DFT results

Ba2ZrSnO6 (space group P4/mmm) / SevenNet-l3i5 (machine-learned potential) / volume 15 Å³/atom
KNi<sub>2</sub>Hg<sub>9</sub> (space group P6/mmm) / PBE / volume 25 Å³/atom